Crystal	Space group	System	Theory	Remark	Result
the gas-phase ligand exchange MoOF4 + Zn(C2H5)2 → MoO(C2H5)F3 + Zn(C2H5)F	-	-	ωB97X-D3(BJ)	-	Mo-F distance (reacting bond in the first reactant) 1.84 Å; Mo-F Mayer bond order (reacting bond in the first reactant) 0.90; Hirshfeld charge on the Mo in the first reactant 1.13 e; Zn-C distance (reacting bond in the second reactant) 1.96 Å; Zn-C Mayer bond order (reacting bond in the second reactant) 0.97; Hirshfeld charge on the Zn in the second reactant 0.48 e
reaction Ru(acac)2(CO)2* → Ru(acac)2(CO)* + CO* on Al-terminated RuAl(100) precovered with 22.3 Ru per nm²	-	1.61 nm² cell, acac: acetylacetonate	rev-vdW-DF2	this method missed its lab check on clean surfaces' barriers; the program warned about an electronic state; the search may have missed a lower arrangement of the layer	activation barrier from the adsorbed reactant 1.23 eV; energy of the transition state relative to the gas-phase reactant -3.95 eV
cubic CoSi2	Fm-3m, no. 225	(111) cleavage through a layer of substitutional Re on Co sites, fluorite (C1) structure, 2.05 Re atoms/nm², i.e. 1 per 4 primitive cells of the cleavage plane, no net charge in the cell, fracture between atomic planes separated by 1.53 Å, both surfaces terminated by Si	r²SCAN	not checked against measurements	change in the rigid work of separation per Re atom (from the pure crystal's) -0.50 eV; peak traction (in rigid separation) 29.4 GPa; relative change in the peak traction (from the pure crystal's) -4.4 %
P substituted at Ni sites of the NiAl(110)/wurtzite AlN(000-1) coincidence interface, N-terminated on the AlN side	-	interfacial solute density of one atom per 0.93 nm², 8:11 surface cells in coincidence at 12.4°, AlN side strained by 3.7% and -2.7%	r²SCAN	not checked against measurements; an idealized interface, with no sites tried inside the AlN; the solute relaxes over 1 Å off that site	segregation energy from a substitutional site in bulk NiAl (negative if bound) (most stable site) -2.29 eV
surface-fluorinated α-Al2O3(0001), 10.2 F nm⁻²	-	reaction Al* + 3 F* + NMe3(g) → Al vacancy + AlF3(NMe3)(g) at a top Al atom (originally bonded to 3 F and 3 O), 1.37 nm² cell of a rebuilt version of the surface	ωB97M-V//r2SCAN+rVV10	not checked against measurements; the surface has many rebuilt forms, and lower ones may exist	overall reaction energy per atom removed 2.60 eV
a-Ga-Zn-O (cation ratio Ga:Zn = 1:2)	-	Zn atom (neighbours O at 1.90, 1.93 and 1.99 Å; H at 1.71 Å; nearest metal Zn at 2.90 Å; 1.71 Å from the defect) at an O vacancy holding one H (charge 0; as H on metal; the missing O was bonded to 1 Ga and 2 Zn; nearest metals Zn at 1.7 Å, Ga at 1.9 Å, Zn at 2.3 Å, Zn at 3.2 Å and Zn at 3.4 Å)	LAK on r2SCAN geometries	not checked against measurements; a learned potential made the glass; it may ionize in a larger cell; the isotropic part lacks core polarization; this form is never the stable one in HSE06	isotropic ⁶⁷Zn hyperfine coupling 42.4 MHz; principal ⁶⁷Zn hyperfine value (smallest in size) 38.2 MHz; principal ⁶⁷Zn hyperfine value (middle in size) 39.6 MHz; principal ⁶⁷Zn hyperfine value (largest in size) 49.4 MHz
gas-phase protolysis Ti(CH3)2Cp2 + HCl → Ti(CH3)2CpCl + CpH	-	-	ωB97M-V//ωB97X-D3(BJ)	this method missed its lab check on activation energies; a lower saddle may exist	activation enthalpy at 298 K (from separated reactants, singlet path) 137.2 kJ/mol
Si	Fd-3m	W on Si's site at the Lomer edge dislocation, Burgers vector 1/2⟨110⟩, line along ⟨110⟩, glide plane (001), core structure: 5/7 ring, one defect per 15.4 Å of line	r²SCAN	the crystal between the cell's cores is strongly sheared	distance from W to its nearest atom (at the core, charge 0) 2.45 Å; Löwdin charge of W (at the core, charge 0) 0.32 e; Hirshfeld moment of W (at the core, charge 0) 1.19 μB; distance of its best site from the core's centre (charge 0) 6.1 Å; excess Voronoi volume of its best site in the clean core (charge 0) -0.7 %
Q³ α-cristobalite SiO2(101) surface (4.9 SiOH nm⁻²)	-	band of the O-H stretch of OH bonded to Ge (one mode per cell) at the reacting site after the step Ge-O-H* + HfCl4 → Ge-O-HfCl3* + HCl (earlier: GeCl4 binds at O-H and loses Cl as HCl, then H2O replaces the grafted group's Cl with OH, releasing HCl (three times)), A_cell = 1.6 nm²	rev-vdW-DF2	the product may have lower forms	mean length of the stretching bonds 0.978 Å
cubic ZnS:Al (F-43m) with Al_Zn on 3.12% of Zn sites, 8.0×10²⁰ cm⁻³	-	neutral dopants in a periodic supercell, undoped r2SCAN lattice parameters, without SOC	TASK on r2SCAN geometries	not checked against measurements	band velocity relative to the undoped band's (corrected for the array's band folding, at the Fermi surface) 0.99; spectral weight kept by the unfolded band (at the Fermi surface) 97 %; share of the band on Al (at the Fermi surface) 1.8 %; share of the band on the replaced atom before doping (at the Fermi surface) 1.4 %
reaction Sc(MeCp)3* → Sc(MeCp)2* + (MeCp)* on Al/Sc-terminated Al3Sc(111) precovered with 2.0 (MeCp) per nm²	-	lateral cell area: 2.03 nm²	harmonic transition-state theory on r2SCAN+rVV10//rev-vdW-DF2	the same calculation in rev-vdW-DF2 missed its lab check on clean surfaces' barriers; the barrier may be too high, as the path starts above the reactants' lowest state; the surface itself rearranges; the layer rearranges into a higher form than its reference, and a lower one may exist; any barrier to entering the layer is left out; no saddle, and the path may rise further; may be too fast, as any rise to the separated fragments isn't counted	log10 of the reaction probability per collision from the gas (300 °C, if the layer doesn't block it) -3.4
ZrHfO4	Pc, no. 7	Al-for-Hf substitution neighboring a Ti-for-Hf substitution (AlHf–TiHf), polar orthorhombic phase, Hf and Zr in alternate (001) planes, charge 0, spin 1/2, about C1 symmetry, nucleus: Zr with 7 O at 2.05 to 2.34 Å, 3.57 Å from the atom with the most spin	HSE	a lower, rearranged state exists; the isotropic part lacks core polarization	axial ⁹¹Zr hyperfine coupling b (A∥ = a + 2b) -0.38 MHz